Computed values

Task: estimate the DFT-r2SCAN result for orthorhombic In₄Pt₂LaSr (space group Amm2).
Answer: mean Bader atomic volume of strontium 18.9 Å^3, mean Bader atomic volume of lanthanum 23.6 Å^3, mean Bader atomic volume of platinum 27.3 Å^3 and mean Bader atomic volume of indium 24.0 Å^3

Task: estimate the r2SCAN+rVV10 result for K3La2SmTe6 (space group C2/m).
Answer: hole effective mass along b 0.53 m0, m_h* (∥ a) 0.54 m0 and hole effective mass m_h* normal to the (001) plane 2.3 m0